Simulation summary

r2SCAN meta-GGA predicts that CoNiCuGe2 (Pmma) has a magnetic moment per atom of 0.00 μ_B/atom.